DFT results

| compound | space group | method | result | experimental value |
|---|---|---|---|---|
| hexagonal sodium phosphide | P6$_{3}$/mmc | r2SCAN | density 1.79 g/cm³; energy above competing phases -173 meV/atom | density 1.74 g/cm³ (Na3As type, 298 K) |
| Sc2FePd | Fm-3m | r2SCAN | density 6.16 g/cm³; cohesive energy 4.59 eV/atom; states at Fermi level 0.587 per eV per atom | - |